Simulation summary

Task: estimate the PBEsol result for a neutral Bi antisite on the Cu site (BiCu) in hexagonal BiCuBa (P-6m2) (24 atoms/cell).
Answer: density of states within about 0.4 eV of the Fermi level 0.337 states/eV per atom

Q: What does HSE06 give for Si at the Cr position (SiCr) in C15 Cr2Nb (Fd-3m) (1 of 16 replaced) (remark: doubtful: it includes the strain energy of another functional's geometry)?
A: The substitution energy is -3.2 eV.

Q: What does PET-OMat-S (machine-learned potential) give for Cd2ZnS2Te (Cm)?
A: The energy of formation is -0.6 eV/atom.

Q: What does PBEsol give for a (100) slab of tetragonal IrRb4O4 (I4/m) (8.2 Å thick) (remark: not the ground state)?
A: The surface energy is 0.4 J/m2.